According to r2SCAN, Ho5Ge3C (P63/mcm, #193) has a mean interband ε2 from 800 to 2500 nm of 22. At the r2SCAN level, VNi4Ga (C2/m, #12) shows a mean interband ε2 from 800 to 2500 nm of 45. At the r2SCAN level, MoNiB2 (P21/m, #11) shows a mean interband ε2 from 800 to 2500 nm of 31. According to r2SCAN, Y5Ni2Cu (I4/mcm, #140) has a mean interband ε2 from 800 to 2500 nm of 43. At the r2SCAN level, TmRuGe (Pnma, #62) shows a mean interband ε2 from 800 to 2500 nm of 26. At the r2SCAN level, SrIrAs2 (R-3m, #166) shows a mean interband ε2 from 800 to 2500 nm of 16. At the r2SCAN level, LaCo6Si6 (P6/mmm, #191) shows a mean interband ε2 from 800 to 2500 nm of 28. According to r2SCAN, VMn2Zn (P4/mmm, #123) has a mean interband ε2 from 800 to 2500 nm of 21. At the r²SCAN+rVV10 level, TiIrTe4 (P2/m, #10) shows a mean interband ε2 from 800 to 2500 nm of 13. At the r2SCAN level, Sc2ZnGa3 (Fmmm, #69) shows a mean interband ε2 from 800 to 2500 nm of 22. At the r²SCAN+rVV10 level, Ba2RhCu (P63/mmc) shows a mean interband ε2 from 800 to 2500 nm of 24. At the r2SCAN level, La2YCu2 (P4/mbm, #127) shows a mean interband ε2 from 800 to 2500 nm of 50. According to r2SCAN, NiRhPt2 (P4/mmm, #123) has a mean interband ε2 from 800 to 2500 nm of 62. At the r2SCAN level, Zr3IrPt2Al3 (P-62m) shows a mean interband ε2 from 800 to 2500 nm of 39. At the r2SCAN level, V4GaC2S (P-6m2, #187) shows a mean interband ε2 from 800 to 2500 nm of 44. At the r2SCAN level, Rh4Zn2GaSn (P4/mmm, #123) shows a mean interband ε2 from 800 to 2500 nm of 19. At the r2SCAN level, TiMoNi6 (Pmm2, #25) shows a mean interband ε2 from 800 to 2500 nm of 44. According to r2SCAN, MgPdPt (P63/mmc, #194) has a mean interband ε2 from 800 to 2500 nm of 37. At the r2SCAN level, Ca3CuAl3Sn2 (P-62m, #189) shows a mean interband ε2 from 800 to 2500 nm of 35. According to r2SCAN, TiWC2 (R-3m, #166) has a mean interband ε2 from 800 to 2500 nm of 46. At the r2SCAN level, Pd3Pt2Sn2 (C2/m, #12) shows a mean interband ε2 from 800 to 2500 nm of 28. At the r2SCAN level, Bi3O3S (R-3, #148) shows a mean interband ε2 from 800 to 2500 nm of 11. At the r2SCAN level, Ca2Ni2Sn3 (C2/m, #12) shows a mean interband ε2 from 800 to 2500 nm of 26. At the r2SCAN level, Ca2ZnN (Cmcm, #63) shows a mean interband ε2 from 800 to 2500 nm of 11. At the r2SCAN level, ordered Hf0.5Zr0.5Ir (Cmcm, #63) shows a mean interband ε2 from 800 to 2500 nm of 29. At the r²SCAN+U level, SrBiMn2O6 (I4mm, #107) shows a mean interband ε2 from 800 to 2500 nm of 3.1. At the r2SCAN level, Ca5Pt2Sb (I4/mcm, #140) shows a mean interband ε2 from 800 to 2500 nm of 21. At the r2SCAN level, Ta2MoCr (P4/mmm, #123) shows a mean interband ε2 from 800 to 2500 nm of 39. At the r2SCAN level, Y8CTe4S3 (R-3m, #166) shows a mean interband ε2 from 800 to 2500 nm of 17. According to r2SCAN, hafnium diarsenide (HfAs2) (Pnma, #62) has a mean interband ε2 from 800 to 2500 nm of 28. At the r2SCAN level, RhPdPt2 (P4/mmm, #123) shows a mean interband ε2 from 800 to 2500 nm of 56. At the r2SCAN level, ScTiIr2 (P4/mmm, #123) shows a mean interband ε2 from 800 to 2500 nm of 18.